formula	symmetry	theory	magnetic moment [μB per atom]
CsK2O	P-1	r2SCAN+rVV10	0.00